[scalar-relativistic PBE0] fluorine–rubidium neutral-atom pair in isolation, lowest electronic state found, relative to the separate atoms (remark: not checked against measurements): interaction energy (1 Å apart) = 49.67 eV, interaction energy (1.1 Å apart) = 30.46 eV, interaction energy (1.2 Å apart) = 18.83 eV, interaction energy (1.3 Å apart) = 11.34 eV, interaction energy (1.4 Å apart) = 6.170 eV, interaction energy (1.5 Å apart) = 2.472 eV
[rev-vdW-DF2] reaction MoI* → Mo* + I* on Mo/N-terminated β-Mo2N(001) (remark: this method missed its lab check): activation barrier from the adsorbed reactant = 0.15 eV
[ωB97M(2)//PBE0-D3(BJ)] the gas-phase reaction BCl2(OH) → BCl2 + OH (remark: not checked against measurements): bond dissociation enthalpy at 298 K = 619.2 kJ/mol
[r2SCAN-D4//ωB97X-D3(BJ)] gas-phase electron-impact dissociative ionization Mo(C2H4) + e⁻ → C2H4⁺ + Mo + 2e⁻ (remark: not checked against measurements): thermochemical threshold energy at 0 K = 11.05 eV